Calculations on Mn2NbV3O12 (manganese niobium vanadium oxide) in P1 with r²SCAN+U shifted to the HSE06 gap yield a refractive index at long wavelengths of 2.37, an electronic permittivity of 5.60, a refractive index at 589 nm of 2.54, a birefringence at long wavelengths of 0.263, a birefringence at 589 nm of 0.350 and an onset of direct absorption at 1 per μm of 2.54 eV.